Calculated properties

Calculations on rhombohedral Zr2AsO in R-3m, no. 166 (P = 7.5 GPa) with LDA yield a Fermi velocity averaged over the Fermi surface of 4.818 10⁵ m/s.
With GGA-PBE, we obtain for cubic CoAl3 in Pm-3m, no. 221 (remark: doubtful) a Fermi velocity averaged over the Fermi surface of 5.504 10⁵ m/s.
Calculations on NiCu in P-6m2 with GGA-PBEsol yield a Fermi velocity averaged over the Fermi surface of 3.451 10⁵ m/s and a largest on-site spin moment of 0.124 μ_B.
Calculations on cubic AuIn in Fm-3m, no. 225 with r²SCAN (remark: doubtful) yield a Fermi velocity averaged over the Fermi surface of 13.68 10⁵ m/s.
With r2SCAN+D3(BJ), we obtain for SnCuO2 in P4mm (on the lattice of SnCdO2) a Fermi velocity averaged over the Fermi surface of 3.522 10⁵ m/s.
With PBEsol+D3(BJ), we obtain for orthorhombic AgInOSe in Pmm2, no. 25 (P = 2 GPa) (remark: doubtful) a Fermi velocity averaged over the Fermi surface of 6.473 10⁵ m/s.
Calculations on trigonal Ru2PtNi in P3m1, no. 156 ((0001)-plane biaxial strain: -1.5%, cell clamped out of plane) with GGA-PBEsol yield a Fermi velocity averaged over the Fermi surface of 3.268 10⁵ m/s, an E_strain of 13.68 meV per atom and an average in-plane stress (tensile positive) of -11.43 GPa.
With GGA-PBEsol, we obtain for hcp Co in P63/mmc, no. 194 (remark: doubtful) a Fermi velocity averaged over the Fermi surface of 3.522 10⁵ m/s.
With GGA-PBEsol, we obtain for rhombohedral Co2NF in R3m, no. 160 a Fermi velocity averaged over the Fermi surface of 2.186 10⁵ m/s and a largest on-site spin moment of 1.874 μ_B.
With rev-vdW-DF2, we obtain for cubic LiGa3 in Pm-3m, no. 221 (remark: doubtful) a Fermi velocity averaged over the Fermi surface of 11.73 10⁵ m/s.
With GGA-PBE, we obtain for tetragonal Eu2STe in P4/mmm, no. 123 a Fermi velocity averaged over the Fermi surface of 1.306 10⁵ m/s, an arithmetic mean of the Voigt and Reuss shear moduli of 28.75 GPa, a modulus of elasticity (Hill average) of 69.61 GPa, an elastic constant C11 of 76.75 GPa, an elastic constant C12 of 35.54 GPa and an elastic constant C13 of 7.83 GPa.
Calculations on PtCu3 in Pm-3m (on the lattice of PtNi3) with revPBE (remark: doubtful) yield a Fermi velocity averaged over the Fermi surface of 6.017 10⁵ m/s.